Q: What does r²SCAN give for a neutral F vacancy in Ag2MgInF7 in Imma (site 8h at 0 0.1 0.27, F-rich)?
A: The defect formation enthalpy ΔH$_f$ is 4.28 eV.

Task: estimate the r²SCAN result for a neutral Rh vacancy in CsCl-type RhIn in Pm-3m (Rh-rich).
Answer: defect formation enthalpy ΔH$_f$ 0.65 eV

Q: What does r²SCAN+rVV10 give for V$_\text{Ge}^{0}$ in ordered GeSe$_{0.5}$S$_{0.5}$ in Pmc2$_1$ (Wyckoff position 2a at (0, 0.11, 0), Ge-rich limit)?
A: The defect formation enthalpy ΔH$_f$ is 1.41 eV.

Q: What does r²SCAN give for V$_\text{Zn}^{0}$ in wurtzite zinc sulfide in P6$_3$mc (under zinc-rich conditions)?
A: The defect formation enthalpy ΔH$_f$ is 4.59 eV.

Q: What does r²SCAN give for V$_\text{O}^{0}$ in Lu$_6$O$_{12}$W in R$\bar{3}$ (Wyckoff site 18f, x = 0.03, y = 0.18, z = 0.89, O-rich chemical potential)?
A: The defect formation enthalpy ΔH$_f$ is 6.09 eV.

Q: What does r²SCAN give for V$_\text{F}^{0}$ in F$_6$MgPdZn in P$\bar{3}$1c (under fluorine-rich conditions)?
A: The defect formation enthalpy ΔH$_f$ is 4.35 eV.

Q: What does r²SCAN give for V$_\text{Cu}^{0}$ in Al$_4$CuMg in Cmcm (under copper-rich conditions)?
A: The defect formation enthalpy ΔH$_f$ is 1.06 eV.

Q: What does r²SCAN give for V$_\text{Co}^{0}$ in CoPTa in Pnma (under cobalt-rich conditions)?
A: The defect formation enthalpy ΔH$_f$ is 0.75 eV.

Q: What does r²SCAN give for V$_\text{O}^{0}$ in Hf$_2$O$_6$Ti in P4$_2$/mnm (Wyck. 4f, frac. coords [0.3, 0.3, 0], O-rich regime)?
A: The defect formation enthalpy ΔH$_f$ is 6.62 eV.

Task: estimate the r²SCAN result for V$_\text{Ca}^{0}$ in CaSr$_2$Zn in P4/mmm (under calcium-rich conditions).
Answer: defect formation enthalpy ΔH$_f$ 1.09 eV

Task: estimate the r²SCAN result for a neutral Co vacancy in D019 MoCo3 in P63/mmc (Co-rich).
Answer: defect formation enthalpy ΔH$_f$ 1.87 eV

Task: estimate the r²SCAN result for V$_\text{Ba}^{0}$ in double perovskite Ba$_2$O$_6$OsZn (under barium-rich conditions).
Answer: defect formation enthalpy ΔH$_f$ 7.11 eV

Task: estimate the r²SCAN+rVV10 result for V$_\text{S}^{0}$ in tin monosulfide in Cmcm (under sulfur-rich conditions).
Answer: defect formation enthalpy ΔH$_f$ 1.95 eV

Task: estimate the r²SCAN+rVV10 result for V$_\text{Si}^{0}$ in Sb$_2$SiZn in I$\bar{4}$2d (under silicon-rich conditions) (remark: ends as Sb on Si's site beside a vacancy of Sb).
Answer: defect formation enthalpy ΔH$_f$ 1.77 eV

Task: estimate the r²SCAN result for V$_\text{Ni}^{0}$ in GeNi$_2$Ti in Fm$\bar{3}$m (under nickel-rich conditions).
Answer: defect formation enthalpy ΔH$_f$ 0.06 eV

Q: What does r²SCAN give for V$_\text{N}^{0}$ in ordered Zr$_{0.125}$Ti$_{0.875}$N in Fm$\bar{3}$m (N-rich chemical potential, lattice site 8c, frac. coords. [0.25, 0.25, 0.25])?
A: The defect formation enthalpy ΔH$_f$ is 2.92 eV.

Q: What does r²SCAN+rVV10 give for a neutral Te vacancy in hexagonal GeSb2Te4 in R-3m (site 6c at 0 0 0.13, Te-rich)?
A: The defect formation enthalpy ΔH$_f$ is 1.58 eV.

Q: What does r²SCAN give for a neutral Ba vacancy in BaN2 in C2/c (Ba-rich)?
A: The defect formation enthalpy ΔH$_f$ is 3.28 eV.

Q: What does r²SCAN give for V$_\text{Cu}^{0}$ in AgAl$_2$CuS$_4$ in I$\bar{4}$2m (under copper-rich conditions)?
A: The defect formation enthalpy ΔH$_f$ is 0.69 eV.

Q: What does r²SCAN give for a neutral Cu vacancy in Cu3SbSe4 in I-42m (site 2a at 0 0 0, Cu-rich)?
A: The defect formation enthalpy ΔH$_f$ is 0.44 eV.

Task: estimate the r²SCAN result for V$_\text{Ba}^{0}$ in BaSn$_2$ in P$\bar{3}$m1 (under barium-rich conditions).
Answer: defect formation enthalpy ΔH$_f$ 2.79 eV

Task: estimate the r²SCAN+rVV10 result for a neutral Cu vacancy in CuSiO3 in Pmma (Cu-rich).
Answer: defect formation enthalpy ΔH$_f$ 3.62 eV

Task: estimate the r²SCAN+rVV10 result for a neutral Te vacancy in Ge5As2Te8 in P-3m1 (site 2d at 1/3 2/3 0.32, Te-rich) (remark: Another defect let the crystal relax to a form that is 7 meV per atom lower, so the crystal is unstable at 0 K, and these numbers are for the undistorted form).
Answer: defect formation enthalpy ΔH$_f$ 1.44 eV

Task: estimate the r²SCAN result for V$_\text{Y}^{0}$ in PtY$_2$ in Pnma (Y-rich chemical potential, lattice site 4c, frac. coords. [0.01, 0.25, 0.17]).
Answer: defect formation enthalpy ΔH$_f$ 1.85 eV

Task: estimate the r²SCAN+rVV10 result for V$_\text{Sr}^{0}$ in In$_2$P$_4$Sr$_3$ in Pnnm (4g site at (0.29, 0.2, 0), under Sr-rich conditions).
Answer: defect formation enthalpy ΔH$_f$ 4.85 eV

Q: What does r²SCAN+U give for V$_\text{Ni}^{0}$ in bismuth nickelate in P$\bar{1}$ (Wyck. 1h, x/a = 0.5, y/b = 0.5, z/c = 0.5, Ni-rich chemical potentials)?
A: The defect formation enthalpy ΔH$_f$ is 3.38 eV.

Q: What does r²SCAN give for V$_\text{Al}^{0}$ in orthorhombic Al$_6$Mn (Wyckoff site 8f, x = 0, y = 0.36, z = 0.1, Al-rich chemical potential)?
A: The defect formation enthalpy ΔH$_f$ is 0.87 eV.

Task: estimate the r²SCAN result for V$_\text{Fe}^{0}$ in Fe$_4$Pt$_5$W in P4/mmm (2g site at (0, 0, 0.4), under Fe-rich conditions).
Answer: defect formation enthalpy ΔH$_f$ 1.43 eV

Task: estimate the r²SCAN result for V$_\text{Cu}^{0}$ in Ag$_2$CuPS$_4$ in I$\bar{4}$ (under copper-rich conditions).
Answer: defect formation enthalpy ΔH$_f$ 0.62 eV

Q: What does r²SCAN give for V$_\text{O}^{0}$ in Ca$_3$IrO$_6$ in R$\bar{3}$ (Wyckoff site 18f, x = 0.03, y = 0.19, z = 0.4, O-rich chemical potential)?
A: The defect formation enthalpy ΔH$_f$ is 3.40 eV.

Q: What does r²SCAN give for a neutral Sr vacancy in Sr4CaO5 in I4/m (Sr-rich)?
A: The defect formation enthalpy ΔH$_f$ is 8.31 eV.

Q: What does r²SCAN+rVV10 give for V$_\text{Te}^{0}$ in In$_2$S$_4$Te in I4/m (under tellurium-rich conditions)?
A: The defect formation enthalpy ΔH$_f$ is 1.93 eV.